Computed values

formula, system, method, remark, result
W(110) (clean surface), "ordered monolayer of the phosphonic acid C10H6F17O3P (R-PO(OH)2 → RPO3H* + ½ H2, R = 1H,1H,2H,2H-perfluorodecyl)", optB88-vdW on rev-vdW-DF2 geometries, this kind of calculation missed its lab check, "packing density with the lowest energy per molecule (out of 2.36, 2.83 and 3.54) 3.54 molecules/nm²"
reaction SiCH3* + H* → CH4* + Si* on Si-terminated tetragonal MoSi2(112) precovered with 14.5 O per nm², 1.24 nm² cell, harmonic transition-state theory on RPBE//rev-vdW-DF2, "the surface itself rearranges; the layer rearranges into a higher form than its reference, and a lower one may exist; the layer has a lower arrangement that the search missed; may include a further rebuilding of the surface; the products may have a lower form, or attract", "log10 of the backward rate constant in s⁻¹ (300 °C, per site at unit coverages) 2.0"
pair of neutral O and Sb atoms in vacuum, "lowest electronic state found, head-on collision, by centre-of-mass energy", scalar-relativistic LDA, not checked against measurements, distance of closest approach (at 1 eV) 1.406 Å; distance of closest approach (at 3 eV) 1.368 Å; distance of closest approach (at 10 eV) 1.277 Å; distance of closest approach (at 30 eV) 1.134 Å; distance of closest approach (at 100 eV) 0.910 Å; distance of closest approach (at 300 eV) 0.681 Å
bare (0001)-oriented Ru, "band of the in-plane vibration of H bonded to three Ru (the higher in wavenumber of 2 such; one mode per cell) at the reacting site before the step Et* + H* → C2H6 (earlier: C2H6 dissociates at a bond to H), 1.0 nm² cell", r2SCAN+rVV10, such values missed their lab check in r2SCAN+rVV10, harmonic wavenumber 908 cm-1; harmonic wavenumber with D in place of H 643 cm-1
pair of neutral He and Al atoms in vacuum, "lowest electronic state found, relative to the separate atoms", scalar-relativistic PBE0, not checked against measurements, interaction energy (2 Å apart) 0.419 eV; interaction energy (2.2 Å apart) 0.237 eV; interaction energy (2.4 Å apart) 0.128 eV; interaction energy (2.6 Å apart) 0.065 eV; interaction energy (2.8 Å apart) 0.029 eV
NiSi2, "non-close-packed step running along [11-2] on the (111) surface, fluorite structure, unreconstructed, terrace ending in a whole Si-Ni-Si layer, one layer high, from the vicinal (132) surface with terraces 7.6 Å wide, third lowest-energy edge termination in PBEsol at midway chemical potentials, whose least coordinated atom is Ni with 4 neighbours, with 1 fewer Si atom per period than the crystal and its terraces would have, for the Ni atom with 6 neighbours within 2.80 Å", PBEsol, -, outward displacement from the bulk site (normal to the vicinal surface) -0.12 Å; mean change in its bond lengths from the bulk -1.6 %; centre of its occupied d states (relative to the Fermi level) -2.85 eV
"Si(CH3)(OH)2-OSi(OH)3 + H2O reaction (aqueous, H3PO4-assisted, Si-O cleavage, low-k OSG cluster model)", "3 further explicit waters, etchant at 1 mol/L, direct path with no adduct", ωB97M-V/SMD//B3LYP-D4, this method missed its lab check, "Gibbs energy of the reactant complex relative to the separated reactants (25 °C) 16.3 kJ/mol; Gibbs energy of the transition state relative to the separated reactants (Si-O forms, Si-O breaks and 2 H transfers, 25 °C) 85.7 kJ/mol; Gibbs energy of the product complex relative to the separated reactants (25 °C) 22.8 kJ/mol"
pair of neutral Na and Br atoms in vacuum, "lowest electronic state found, positive if the Br end is positive", scalar-relativistic r2SCAN, -, dipole moment (1.8 Å apart) -6.55 D; dipole moment (2 Å apart) -7.15 D
a-InGaZnO4 obtained at a quenching rate of 270 K ps⁻¹, "O atom (bonded to 1 In, 1 Ga and 1 Zn; 3.40 Å from the defect) at an O vacancy holding two H (charge +2; as one H on metal and a hydroxyl; the missing O was bonded to 2 In and 1 Ga; nearest metals Ga at 1.8 Å, In at 2.4 Å, Zn at 2.9 Å, In at 3.0 Å and In at 3.7 Å)", r2SCAN, "such values missed their lab check; a learned potential made the glass; the sign means little, as η is near 1", quadrupole coupling C_Q of ¹⁷O 4.08 MHz; field-gradient asymmetry η 0.92
atomic aluminum overlayer on the rhodium (211) surface, 1.07 nm² cell, rev-vdW-DF2, -, work function (7.5 per nm²) 4.51 eV; mean Bader charge per adsorbate (7.5 per nm²) 1.27 e; work function (11.2 per nm²) 4.43 eV; mean Bader charge per adsorbate (11.2 per nm²) 1.16 e; work function (15.0 per nm²) 4.48 eV; mean Bader charge per adsorbate (15.0 per nm²) 1.04 e
aqueous reaction of HF plus H3O⁺ with SiF3-OB(OH)2 (a cluster representing borosilicate glass) that breaks the Si-O bond, "3 further explicit waters, etchant at 1 mol/L, its parts already together, associative path", ωB97M-V/SMD//B3LYP-D4, this method missed its lab check; the change with temperature is unreliable, "Gibbs energy barrier at 80 °C (largest rise from the reactants or any minimum reached first) 56.3 kJ/mol; log10 of the Eyring rate per bond in s⁻¹ (80 °C, 1 mol/L of preassociated etchant) 4.5"
oxygen vacancy near the a-Al2O3/a-InGaZn4O7 interface, "2.2 Å into the amorphous InGaZn4O7 from interface 1, at a site bonded to 4 Zn", TASK, one site in one model; a metastable level in HSE06; a lower structure may be missing; the same calculation in HSE06 missed its lab check, transition level above valence band of amorphous InGaZn4O7 (+2/+1) 1.20 eV
wurtzite CoO(0001) with 5.7 bridging OH per nm² (a model of native cobalt oxide), "tetrakis(dimethylamido)hafnium adsorbed on a full inhibitor layer of acetic acid (bound by AcOH + OH* → C2H3O2* + H2O; 5.7 per nm²), 1.40 nm² cell", optB88-vdW//r2SCAN+rVV10, not checked against measurements; this method nearly closes the oxide's gap, molecular adsorption energy (negative if bound) -0.74 eV
one Mg atom on free-standing monolayer 1H-TaS2 with one S vacancy in the upper face, at the transition state for passing through, rev-vdW-DF2, -, height above the sheet's mid-plane 0.04 Å; Bader charge of Mg 1.61 e; Hirshfeld moment of Mg 0.00 μB; net spin moment 0 μB; shortest Mg-S distance 2.33 Å; shortest Mg-Ta distance 3.04 Å
the reaction CH2CCH* + O* → CHCCH* + OH* on Mo(321), -, harmonic transition-state theory on optB88-vdW//rev-vdW-DF2, the same calculation in rev-vdW-DF2 missed its lab check on barriers, "log10 of the forward rate constant in s⁻¹ (200 °C, per site at unit coverages) -3.5; log10 of the forward rate constant in s⁻¹ (300 °C, per site at unit coverages) -0.6; log10 of the forward rate constant in s⁻¹ (400 °C, per site at unit coverages) 1.4; log10 of the backward rate constant in s⁻¹ (300 °C, per site at unit coverages) 2.4"
paired Al_Hf and V_O at the 180° DW on (010) in o-HfO2 (Pca2_1), "with the tetragonal pattern reversed and the polar layers in register, which is locally Pbca, charge +1, defect at (0, 0, 0) and (0.25, -0.25, -0.25) of the non-polar parent's cell, 3-fold O site, one defect per 53 Å² of wall, wall moving with oxygen staying in its cation tetrahedron", HSE06 on r2SCAN+rVV10 geometries, not checked against measurements, barrier for the same area of wall without the defect 1.934 eV